We ran SOGGA on tetragonal AlZn3Ca(100) (I4mm, No. 107) (6.2 Å thick layer) and found that its electronic DOS in a window of about ±0.2 eV centered on the Fermi energy is 0.630 states/eV per atom.
We ran PET-OMat-S (machine-learned potential) on the (110) surface of RuPtNi2 (P4/mmm) (11.2 Å film) and found that its surface energy σ is 2.33 J/m2.
When orthorhombic Al2GaCuRh2Hf3(010) (Amm2, No. 38) (12.4 Å thick layer) is calculated with HISS, the vacuum work function is 4.12 eV.
We ran GGA-PBEsol on Fe2Pd6Cu (Fmmm) and found that its bulk modulus B is 188 GPa.